With HSEsol, we obtain for tetragonal digallium pentatelluride (Ga2Te5) in I4/m an electronic dielectric constant of 12.75, a lowest zone-center optical phonon frequency of 65 1/cm and a highest Γ-point phonon frequency including LO–TO splitting of 241 1/cm.
With r2SCAN, we obtain for hexagonal SrBe3O4 in P-62c a phononic thermal conductivity κph parallel to the crystallographic a axis at 600 K from the BTE at the r2SCAN level of 5.69 W/m-K, a κL along b at 600 K (r2SCAN, phonon BTE) of 5.69 W/m-K, a lattice thermal conductivity along the c axis at 600 K (BTE, r2SCAN) of 4.82 W/m-K, a cutoff MFP giving half of the total lattice thermal conductivity at 600 K by the BTE with the r2SCAN meta-GGA of 4.1 nm, an isotopically pure average lattice thermal conductivity at 600 K (r2SCAN, BTE) of 5.40 W/m-K and a four-phonon (4ph) share of scattering among the phonons responsible for heat transport at 600 K from the Peierls–Boltzmann equation in r2SCAN of 13.3 %.
With derived from AMSET without the carriers' screening of phonons (r²SCAN's bands fitted to HSE06's, with spin-orbit coupling), and from the phonons' Boltzmann equation (r²SCAN+rVV10), we obtain for triclinic AgZn3GaS5 in P1 a dimensionless figure of merit at 900 K, optimized over hole concentration, with the phonon thermal conductivity scaled from 300 K of 0.304.
Calculations on hexagonal SrAg4Cd in P-6m2 with PBEsol yield a magnetic moment of 0.00 μB/atom.
With r²SCAN, intrinsic part, bands filled at 300 K, we obtain for Na2Zn3Al in R-3m an intrinsic spin Hall conductivity calculated with r²SCAN of 66 ħ/e S/cm.
Calculations on tetragonal La2MgN2 in I4/mmm (start: r²SCAN) with G₀W₀@r²SCAN yield a quasiparticle renormalization factor Z at EF from G₀W₀ on top of r²SCAN of 0.67, a reduction in band dispersion at EF by G₀W₀ corrections to r²SCAN of -11 % and an occupied bandwidth from G₀W₀ on top of r²SCAN of 4.72 eV.
Calculations on hexagonal TmTa2B6 in P6/mmm with r²SCAN, for the best-conducting or the mean polarisation (remark: above a zero of ε1 at 2.09 eV that is too damped to count) yield a ħω_p of the lowest plasmon (most conductive polarisation or polarisation average) of 22.20 eV.
Calculations on trigonal SrSiTeO6 in P312 with HSE06 with spin-orbit coupling yield a minimum direct gap minus fundamental gap from HSE06 with spin-orbit coupling of 0.18 eV and a decrease in the HSE06 bandgap on including SOC of 0.00 eV.
Calculations on Ba2V3O9 in P21 with r²SCAN+U yield a calculated smallest direct gap of 1.71 eV and a bandgap calculated with spin–orbit coupling (SOC) of 1.69 eV.
With r2SCAN, we obtain for the (210) surface of Ta4SiB in P4/mcc a specific surface energy of 3.28 J/m2.
Calculations on hexagonal Pt2InSb in P-6m2 with r²SCAN+rVV10 yield a mean atomic volume of 20.1 A^3/atom.
Calculations on tetragonal Cu2GaBS4 in I-42m with HSE06 yield a calculated band gap of 1.87 eV.
With r²SCAN+U, we obtain for monoclinic BaCu(SeO3)2 in C2/c a bulk elastic modulus of 43 GPa.
Calculations on chalcopyrite zinc silicon arsenide with r²SCAN+rVV10 yield a r2SCAN Boltzmann-transport lattice thermal conductivity κl along the best-conducting direction at 300 K of 23.79 W/m-K.
Calculations on LiNO3 in R-3c with perturbation theory (r²SCAN) yield an ion-clamped dielectric constant passed to AMSET of 2.6.
With r2SCAN, we obtain for cubic CuZn7 in Fm-3m a magnetic moment of 0.00 μB/atom.